DFT results

crystal & space group & method & density of states within about 0.2 eV of the Fermi level [states/eV per atom] \\
\hline
Zr₅Zn₄Al & P4/mmm & LDA+SOC & 0.612 \\